{"compound": "a-InGaZnO4 obtained at a quenching rate of 3 K ps⁻¹", "system": "Zn atom (bonded to 4 O; 2.37 Å from the defect) at interstitial H (charge +1; as a hydroxyl; nearest metals Zn at 2.4 Å, Zn at 2.4 Å, In at 2.6 Å, Zn at 2.7 Å and In at 2.9 Å)", "method": "r2SCAN meta-GGA", "remark": "such values missed their lab check; a learned potential made the glass", "⁶⁷Zn quadrupole coupling C_Q (eQV_zz/h) [MHz]": -12.6, "η (EFG)": 0.36}